With HISS, we obtain for the Ba–vacancy complex (Ba$_{Hf}$–V$_{O}$) in monoclinic HfO$_{2}$ (3-fold Hf-coordinated O site, mean distance 2.08 Å, total magnetic moment 0 μB for q = -2 and 1 μB for q = -3) (remark: the host also self-traps holes; such values missed their lab check) a PL band width W(0 K) for hole capture by the -3 state of 0.50 eV.

Calculations on the band of the Hf-O stretch of O bonded to C and Hf (mixed with the O-C stretch of CH3 bonded to O; 2 modes per cell) at the reacting site before the step O-Hf(OMe)3* + H2S → O-Hf(OMe)2(SH)* + MeOH (earlier: Hf(OMe)4 monomer binds at O-H and loses OMe as MeOH) on α-cristobalite SiO2(101) with 4.9 single silanols per nm² (1.6 nm² cell) with r²SCAN+rVV10 (remark: such values missed their lab check in r2SCAN+rVV10; less sure, as it couples to atoms that were held) yield a position of the band's lowest-lying mode in the harmonic approximation of 482 cm⁻¹, an ω$_{harm}$ (highest mode of the band) of 503 cm⁻¹, a band position in the harmonic approximation with the electric vector perpendicular to the surface of 496 cm⁻¹ and a harmonic vibrational wavenumber for polarisation in the surface plane of 485 cm⁻¹.